Computed values

Within r2SCAN+rVV10, the reaction O-[C3H9Si]* + SiH2(NEt2)2 → O-SiH2(NEt2)* + [C3H9Si]NEt2 (SiH2(NEt2)2 = bis(diethylamino)silane) at a full inhibitor layer of (dimethylamino)trimethylsilane (bound by SiMe3(NMe2) + H* → SiC3H9* + C2H7N; 2.8 per nm²), less one molecule per cell, on a-SiO₂ slab with 4.1 surface OH per nm² (surface cell area 1.45 nm²) (remark: not checked against measurements; from a constrained structure, not a true saddle; one patch of a glass that a learned potential made; the slab has a lower form) is found to have a transition-state energy (relative to the separated reactants) of 1.39 eV and an activation barrier (from the adsorbed state) of 2.11 eV.